{"formula": "HfIr2In(1 0 0) slab", "sg": "I4/mmm, No. 139", "case": "8.6 Å thick film", "xc": "r²SCAN", "average distance from each atom to its closest neighbor [Å]": 2.723, "film thickness measured between the outermost atomic centers [Å]": 7.354, "minimum nearest-neighbour distance [Å]": 2.627}
{"formula": "YZrGe(1 0 0) slab", "sg": "P4/nmm, No. 129", "case": "12.4 Å thick film", "xc": "r²SCAN", "average distance from each atom to its closest neighbor [Å]": 2.900, "film thickness measured between the outermost atomic centers [Å]": 10.52, "minimum nearest-neighbour distance [Å]": 2.793}
{"formula": "ZrTa5Mo6(0 0 1) slab", "sg": "Immm, No. 71", "case": "6.8 Å thick film", "xc": "r²SCAN", "average distance from each atom to its closest neighbor [Å]": 2.768, "film thickness measured between the outermost atomic centers [Å]": 4.606, "minimum nearest-neighbour distance [Å]": 2.734}
{"formula": "Ti3Cu2Al4(0 0 1) slab", "sg": "C2/m, No. 12", "case": "6.8 Å thick film", "xc": "r²SCAN", "average distance from each atom to its closest neighbor [Å]": 2.528, "film thickness measured between the outermost atomic centers [Å]": 5.181, "minimum nearest-neighbour distance [Å]": 2.424}
{"formula": "MgCdS2(1 0 0) slab", "sg": "Pna21, No. 33", "case": "10.6 Å thick film", "xc": "HSE", "average distance from each atom to its closest neighbor [Å]": 2.419, "film thickness measured between the outermost atomic centers [Å]": 8.674, "minimum nearest-neighbour distance [Å]": 2.324}
{"formula": "IrRh2Ni2Al5(11-20) slab", "sg": "R3m, No. 160", "case": "8.3 Å thick film", "xc": "r²SCAN", "average distance from each atom to its closest neighbor [Å]": 2.478, "film thickness measured between the outermost atomic centers [Å]": 6.434, "minimum nearest-neighbour distance [Å]": 2.405}
{"formula": "NbAu4", "case": "thin film exposing the (0001) face, thickness ≈ 12 Å, indexed as {111} in the underlying cubic cell, Hg substituted for the outermost Au", "xc": "GGA-PBEsol", "average distance from each atom to its closest neighbor [Å]": 2.869, "vertical distance between the top and bottom atoms [Å]": 9.890, "substituent–host nearest-neighbor distance in the film [Å]": 3.109}
{"formula": "TiNb2Mo(1 1 0) slab", "sg": "F-43m, No. 216", "case": "9.1 Å thick film", "xc": "r²SCAN", "average distance from each atom to its closest neighbor [Å]": 2.679, "film thickness measured between the outermost atomic centers [Å]": 6.874, "minimum nearest-neighbour distance [Å]": 2.639}
{"formula": "TiVO4", "sg": "C2221", "case": "(110) surface, 13.8 Å film", "xc": "r²SCAN", "average distance from each atom to its closest neighbor [Å]": 1.814, "film thickness measured between the outermost atomic centers [Å]": 13.44, "minimum nearest-neighbour distance [Å]": 1.656}
{"formula": "LaAgInGa(1 1 0) slab", "sg": "F-43m, No. 216", "case": "5.0 Å thick film", "xc": "r²SCAN", "average distance from each atom to its closest neighbor [Å]": 2.957, "film thickness measured between the outermost atomic centers [Å]": 3.316, "minimum nearest-neighbour distance [Å]": 2.934}
{"formula": "LaY3S6", "sg": "P21/m", "case": "(010) surface, 7.9 Å film", "xc": "HSE", "average distance from each atom to its closest neighbor [Å]": 2.635, "film thickness measured between the outermost atomic centers [Å]": 6.816, "minimum nearest-neighbour distance [Å]": 2.524}
{"formula": "Ti2MoGa2", "sg": "P4/mbm", "case": "(101) surface, 12.1 Å film", "xc": "r²SCAN", "average distance from each atom to its closest neighbor [Å]": 2.538, "film thickness measured between the outermost atomic centers [Å]": 11.28, "minimum nearest-neighbour distance [Å]": 2.464}
{"formula": "V3Ru3Ga2(11-20) slab", "sg": "R3m, No. 160", "case": "8.4 Å thick film", "xc": "r²SCAN", "average distance from each atom to its closest neighbor [Å]": 2.478, "film thickness measured between the outermost atomic centers [Å]": 7.179, "minimum nearest-neighbour distance [Å]": 2.395}
{"formula": "SrNi2Ga2(1 0 0) slab", "sg": "P4/nmm, No. 129", "case": "4.2 Å thick film", "xc": "r²SCAN", "average distance from each atom to its closest neighbor [Å]": 2.487, "film thickness measured between the outermost atomic centers [Å]": 3.678, "minimum nearest-neighbour distance [Å]": 2.395}
{"formula": "La2PdNiCu(0 0 1) slab", "sg": "P21/m, No. 11", "case": "14.0 Å thick film", "xc": "GGA-PBEsol", "average distance from each atom to its closest neighbor [Å]": 2.628, "film thickness measured between the outermost atomic centers [Å]": 12.05, "minimum nearest-neighbour distance [Å]": 2.368}
{"formula": "In3AsS2", "sg": "Immm", "case": "(001) surface, 11.9 Å film", "xc": "r²SCAN", "average distance from each atom to its closest neighbor [Å]": 2.698, "film thickness measured between the outermost atomic centers [Å]": 9.907, "minimum nearest-neighbour distance [Å]": 2.604}